Calculations on an isolated Ru adatom on Rh(111) with r2SCAN+rVV10 (remark: this method missed its lab check on barriers; functionals disagree on its spin; the slab's magnetism may be an artefact) yield a ΔE_hop, easy direction of 0.140 eV.

Calculations on the gas-phase dissociative ionization e⁻ + Rh(C5Me5)(cod) → Rh(C5Me5) + cod⁺ + 2 e⁻ (cod: 1,5-cyclooctadiene) with r2SCAN-D4//ωB97X-D3(BJ) (remark: not checked against measurements; the double hybrid and the other functionals disagree) yield a thermodynamic energy threshold E_thr at 0 K of 12.30 eV.

Calculations on the breakdown of surface-bound SiCl₂SiCl₃ to adsorbed SiCl₃ and SiCl₂ fragments on (010)-oriented ScSi (Sc/Si surface termination, unit cell edges c < a < b) with harmonic transition-state theory on r2SCAN+rVV10//rev-vdW-DF2 (remark: the same calculation in rev-vdW-DF2 missed its lab check on barriers; the program warned about an electronic state; only an estimate, as no saddle converged; further bonds break past the saddle) yield a log10(k_rev/s⁻¹) at 300 °C, per site at unit coverages of 0.4.

With GGA-PBEsol, we obtain for the band of the antisymmetric As-Cl stretch of Cl bonded to As (one mode per cell) at the reacting site after the step AsCl3(g) → AsCl2* + Cl* (at the two atoms of one dimer (bare Si and bare Si)) on otherwise Cl-passivated Si(001)-(2×1) surface (2.4 nm² surface cell) (remark: the product may have lower forms) an average interatomic distance in the bonds that stretch of 2.184 angstrom.

With r²SCAN, we obtain for H at an interstitial site in the Σ3(111)[1-10] symmetric tilt grain boundary of bcc Mo (30-site bicrystal (narrowest width 4.5 Å, GBs 14 Å apart) with one H per 0.17 nm² of GB, stretched normal to the GB plane at 0 K with the lateral cell vectors frozen) (remark: not checked against measurements; usually a few % past an instability) a theoretical tensile strength (peak normal stress) of 32.8 GPa.

Calculations on Al at the Cu(111)/TiN(111) coincidence interface with N-terminated TiN (A = 0.66 nm² per solute, coincidence lattice of 4:3 surface meshes, azimuthal rotation 30°, TiN strained by -2.4% and -2.4%) with RPBE (remark: the same calculation in r2SCAN missed its lab check; an idealized interface, with no sites tried inside the TiN) yield a Rice-Wang change in work of separation per solute atom, solute on the Cu fracture surface (negative if embrittling) of 0.46 eV.

With r2SCAN ΔSCF on r2SCAN+rVV10 geometries, we obtain for a surface O atom (bonded to 4 La; 2.3 Å below the surface's top heavy atom) of fluorinated hexagonal La2O3(0001), with 15.0 F per nm² (remark: its lab check passed, but had no case like this; one of several forms of this termination; the surface is metastable, as it has a lower form; the substrate's O line converged slowly) an initial-state contribution to the O 1s core-level shift relative to the substrate peak of -0.16 eV.

With LAK on r2SCAN geometries, we obtain for an In atom (neighbours O at 2.05, 2.12, 2.13, 2.13 and 2.32 Å; nearest metal In at 3.35 Å; 3.89 Å from the defect) at an O vacancy holding one H (charge 0; as H on metal; the missing O was bonded to 3 In and 1 Ga; nearest metals Ga at 1.8 Å, In at 2.2 Å, In at 2.4 Å, In at 2.8 Å and Ga at 3.0 Å) in amorphous In-Ga oxide (In:Ga = 1:2) (remark: a learned potential made the glass; this form is never the stable one in HSE06) a s-orbital spin population in the atom's PAW sphere of 0.002 electrons, a p contribution to the atom's net spin in its projector augmented-wave (PAW) sphere of 0.002 electrons and a spin-up minus spin-down d occupation in the atom's PAW sphere of 0.000 electrons.

With HSE06-D3//r2SCAN+rVV10, we obtain for 1,3-dimethylimidazol-2-ylidene adsorbed on amorphous SiO2 with 4.1 F per nm² (associative (non-dissociative) adsorption at 0.69 nm⁻²) (remark: not checked against measurements; one small patch, and a learned potential made the glass; the surface is metastable, as it has a lower form) an adsorption energy (negative if bound) of -1.60 eV.

With r2SCAN on PBEsol geometries, we obtain for randomly placed N atoms on C sites in WC in P-6m2 (2.9 per 100 lattice sites, or 6% of the C sites) an estimated relative weight of W states in the Fermi-level PDOS of 96 %, an estimated relative weight of C states in the Fermi-level PDOS of 4 % and an estimated relative weight of N states in the Fermi-level PDOS of 0.0 %.

Calculations on AlHMe2 adsorbed on fluorinated monoclinic HfO2(-111), with 18.3 F per nm² (coverage 0.76 per nm², reacted: split into AlCH3 (on F) and CH4 (unbound), 1 Al-H and 1 Al-C bonds opened and 1 C-H bond formed) with RPBE-D3//r2SCAN+rVV10 (remark: not checked against measurements; counts from the monomer, though the vapour can be largely dimers; the surface is metastable, as it has a lower form; other products may be lower) yield a reactive chemisorption energy, gas-phase reference (negative = exothermic) of -1.69 eV.

With rev-vdW-DF2 on r2SCAN+rVV10 geometries, we obtain for one Ne atom in P-doped silica glass (PSG, atomic P/Si = 1/8, Si₃₂P₄O₇₄ supercell) (at one supercell's bottleneck, ringed by 9 Si, 1 P and 10 O atoms and centred 2.21 Å from the nearest atom of the empty host, with a closest Ne–O contact of 2.49 Å) (remark: not checked against measurements; the glass is a bond-switching model) a permeation barrier (highest point on the lowest-barrier path through the glass, relative to the free gas) of 0.43 eV and an overall diffusion barrier along the optimal minimum-energy path (MEP) through the glass, referenced to the lowest-energy site of 0.54 eV.

Calculations on monoclinic (P21/c) Hf0.5Zr0.5O2 with S on 6.25% of the anion sites (fully relaxed Hf₁₆Zr₁₆O₆₀S₄ supercell, one special quasi-random structure) with LDA yield a direction-averaged clamped-strain static permittivity of 20.6, an ε_min^S (static, smallest principal value) of 17.2, an intermediate principal value of the clamped static dielectric tensor of 21.1 and a highest principal component of the static clamped-strain permittivity of 23.5.

With LAK + Landauer transport, we obtain for Si occupying Ti sites at the (113) twin plane in C54 TiSi₂ (2.79 nm⁻² solute, setting a < b < c) (remark: the same calculation in r2SCAN missed its lab check on pure metals' clean boundaries; may not be converged) an additional specific resistance due to the solute of 0.61 fΩ m², a resistance-area product of 2.27 fΩ m², a mean electron reflectance of 57.9 % and a Landauer conductance per unit area of 0.2546 ×10¹⁵ S/m².

Calculations on H₃PO₄-induced Si–N scission of Si(OSiH₃)(NH₂)₂-NHSiH₃ (SiON cluster model) in water (3 additional explicit H₂O, etchant at 1 mol L⁻¹, associative reaction path) with LC-ωPBE-D3(BJ)/SMD//B3LYP-D4 (remark: this method missed its lab check) yield a ΔG_RC relative to isolated reactants (T = 25 °C) of 0.6 kJ/mol, a ΔG of TS1 for Si-O bond formation at 25 °C with respect to the separate reactants of 6.6 kJ/mol, a G_rel of the 1st intermediate (adduct, T = 25 °C, referenced to separated reactants) of -32.1 kJ/mol, a ΔG(separated reactants → TS2) at 25 °C (H transfer) of -34.8 kJ/mol, a Gibbs energy ΔG of the 2nd intermediate (addition complex) relative to the infinitely separated reactants at 25 °C of -60.3 kJ/mol and a ΔG(TS3, Si–O formation) vs. separated reactants at 25 °C of -40.6 kJ/mol.

Calculations on non-defect Si–Si bond near the interface of Si(001) covered by SiO₂ (0.2 Å into the amorphous SiO2 from interface 2, total charge 0, reaction: Si-Si + NH3 → Si-NH2 + H-Si) with HISS (remark: one path at one site in one model; the bonds that change differ from those named; not checked against measurements) yield an activation barrier in the forward direction of 3.32 eV, a reverse barrier of 1.09 eV and an E_FS − E_IS of 2.23 eV.